Calculated properties

| crystal | case | functional | remark | energy vs. the AbbA BaaB stacking [meV per unit cell] | vertical separation between the closest atomic planes of neighboring layers [Å] |
|---|---|---|---|---|---|
| bilayer of GaSe-type In2SeTe (Se-In-In-Te from the bottom) midway between AbbA BaaB and AbbA CbbC stacking | site letters run upward through the stack, cations lowercase and anions uppercase | optB86b-vdW | not checked against measurements; sensitive to the choice of valence shells | 17.17 | 3.267 |